Simulation summary

PBEsol+DMFT run on Fe2Co2Cu5Au3 (space group Cm), -1.5% biaxial strain in the (001) plane finished: largest screened d-shell local moment in the paramagnetic phase = 2.482 μB, max. instantaneous d moment = 2.692 μB
SOGGA11 run on VCu3 (space group P6_3/mmc) (remark: not the ground state) finished: near-Fermi-level density of states (DOS, window half-width ≈ 0.2 eV) = 1.012 states/eV per atom, near-E_F spin polarization = 10.54 %, max. atomic spin moment m_s = 1.314 μB, relative energy E_rel (reference: Fm-3m structure) = 34.60 meV atom⁻¹
DFT-HSE06 run on Cu2ZnGeS2Te2 (space group C2), -1.2% biaxial strain in the (001) plane finished: cell length a = 12.46 Å, cell length b = 5.604 Å, length of lattice vector c = 5.724 Å, density ρ = 5.378 g/cm³, mean NN distance = 2.368 Å, d_min(Cu–first shell) = 2.300 Å
revPBE0 run on AgHg2GaTe4 (space group I-42m), (001) plane strained biaxially by -0.75% finished: calculated min. direct gap = 1.179 eV